Calculations on the point defect Cr_Al (next to 3 C) in Al6C3N2 in R-3m, No. 166 (1 out of 18) with DFT-PBEsol (remark: doubtful) yield a ΔE_sub of 1.44 eV.
Calculations on the point defect Sb_W (site 3 of 3) in MoW3S2Te6 in Pmm2, No. 25 (1 out of 6) with DFT (LDA) yield a theoretical gap between the highest occupied and lowest unoccupied levels of 0.000 eV.
With DFT-PBEsol, we obtain for a Co2La2Ge2N(010) slab in C2/m, No. 12 (d_slab = 9.8 Å) a vacuum work function of 3.64 eV.
Calculations on the point defect Fe_Ir (q = 0) in IrFe3Si4 in R3, No. 146 (supercell size: 32 atoms) with optB88-vdW yield an average DOS within approximately ±0.4 eV of the Fermi level of 0.755 states/eV per atom, a spin polarization around the Fermi energy of 5.71 %, a net magnetic moment of the simulation cell (spin only) of 3.866 μ_B and a maximum local spin moment of 0.364 μ_B.
Calculations on the point defect Se_i (q = 0) in MoW3S7Se in Pm, No. 6 (supercell size: 24 atoms) with DFT-HSE06 (remark: doubtful: the cells may differ in a second way, such as a distortion that only some of them made, so their differences needn't come from the stated change) yield a theoretical largest energy gap near the Fermi level of 0.799 eV and a theoretical gap between the highest occupied and lowest unoccupied levels of 0.799 eV.
Calculations on a Cu4Zr3Sc(110) slab in P4/mmm, No. 123 (d_slab = 6.8 Å) with DFT-HSE06 (remark: doubtful: it includes the strain energy of another functional's geometry) yield an E_surf of 1.60 J/m2.
Calculations on P substituting for Se (site 2 of 2) in Cd2Zn2SSe3 in Amm2 (1 in 12) with DFT-r2SCAN yield a lattice parameter along the a axis of 4.046 Å, a unit cell dimension b of 8.203 Å, a cell length c of 11.84 Å, an average of the 4 shortest interatomic distances from the doping site of 2.415 Å and a per-atom volume change ΔV/V0 of -0.849 %.
Calculations on the (11-20) surface of MgPb4S2Se3 in R3m (4.2 Å film) with r²SCAN+rVV10 (remark: doubtful: the cells may differ in a second way, such as a distortion that only some of them made, so their differences needn't come from the stated change) yield an E_vac − E_CBM of 2.87 eV.
Calculations on a (11-20) slab of Zn2YBaGe2 (film thickness ~8 Å, plane indexed on the ordered lattice, Cd replacing the outermost Zn atoms) with DFT-HSE06 yield a theoretical E_gap of 0.00 eV.
Calculations on the point defect Mo_Zr (8-fold site) in Zr5Ge4 in P6_3/mcm, No. 193 (1 out of 20) with r²SCAN-L (remark: doubtful: it includes the strain energy of another functional's geometry) yield a ΔE_sub of 0.98 eV.
With DFT-HSE06, we obtain for the (001) surface of KGa in Pnma (12.7 Å film) (remark: doubtful) an average DOS within approximately ±0.2 eV of the Fermi level of 0.450 states/eV per atom.
With DFT-PBEsol, we obtain for Cr8BC3 in P422, No. 89 a V/N of 8.8 Å3/atom.